Crystal	Symmetry	Functional	Average electron effective mass [m_0]
SrCuO6I	P312	optB88-vdW+U	2.22